## (101)-oriented alpha-cristobalite SiO2 with 4.9 Q3 Si-OH surface sites per nm², band of the Si-O stretch of O bonded to Hf and Si (mixed with the antisymmetric Hf-O stretch of O bonded to Hf and Si; the lower in wavenumber of 2 such; one mode per cell) at the reacting site after the step Hf-O-H* + SiCl4 → Hf-O-SiCl3* + HCl (earlier: HfCl4 binds at O-H and loses Cl as HCl, then H2O replaces the grafted group's Cl with OH, releasing HCl (three times)), 1.6 nm² cell
PBEsol results
remark: the product may have lower forms
mean length of the stretching bonds: 1.612 Å